Formula & Space group & Theory & Remark & Formation energy referenced to the Fm$\bar{3}$m phases of SnSe and CaSe [meV/atom] \\
\hline
tetragonal CaSnSe$_{2}$ & P4/mmm, tetragonal & PBEsol & doubtful & -4.371 \\